First-principles data

| compound | symmetry | theory | result |
|---|---|---|---|
| Sc3CuAg2 | P4/mmm | r2SCAN | Cu-site Vzz 0.68 ×10²¹ V/m²; asymmetry parameter η of the Cu EFG tensor 0.00; abs(CQ) for Cu 3.60 MHz; highest Cu NQR frequency 1.80 MHz; Ag-site Vzz -0.99 ×10²¹ V/m²; asymmetry parameter η of the Ag EFG tensor 0.00 |
| Au2TaAl | P4mm | r2SCAN | Ta-site Vzz 12.9 ×10²¹ V/m²; asymmetry parameter η of the Ta EFG tensor 0.00; abs(CQ) for Ta 991 MHz; highest Ta NQR frequency 212 MHz; Al-site Vzz -0.74 ×10²¹ V/m²; asymmetry parameter η of the Al EFG tensor 0.00 |
| Ba4Ca3Mg | P4/mmm | r2SCAN | Mg-site Vzz 0.00 ×10²¹ V/m² |
| Ba2SrCaCu | P4/mmm | r2SCAN | Cu-site Vzz -3.02 ×10²¹ V/m²; asymmetry parameter η of the Cu EFG tensor 0.00; abs(CQ) for Cu 16.1 MHz; highest Cu NQR frequency 8.04 MHz |
| Ag2In2TeS3 | C2 | r²SCAN+rVV10 | Ag-site Vzz 4.42 ×10²¹ V/m²; asymmetry parameter η of the Ag EFG tensor 0.54; In-site Vzz 1.17 ×10²¹ V/m²; asymmetry parameter η of the In EFG tensor 0.45; abs(CQ) for In 21.8 MHz; highest In NQR frequency 3.58 MHz |
| CuRe2O8 | P-1 | r²SCAN+U+rVV10 | Cu-site Vzz -22.8 ×10²¹ V/m²; asymmetry parameter η of the Cu EFG tensor 0.03; abs(CQ) for Cu 121 MHz; highest Cu NQR frequency 60.6 MHz; Re-site Vzz -3.57 ×10²¹ V/m²; asymmetry parameter η of the Re EFG tensor 0.79 |
| MgFe3Ru3P4 | P-6m2 | r2SCAN | Ru-site Vzz -5.31 ×10²¹ V/m²; asymmetry parameter η of the Ru EFG tensor 0.30; abs(CQ) for Ru 59.1 MHz; highest Ru NQR frequency 17.4 MHz |
| SrMg2ZnGe | I4mm | r2SCAN | Ge-site Vzz 3.42 ×10²¹ V/m²; asymmetry parameter η of the Ge EFG tensor 0.00; abs(CQ) for Ge 16.2 MHz; highest Ge NQR frequency 2.70 MHz |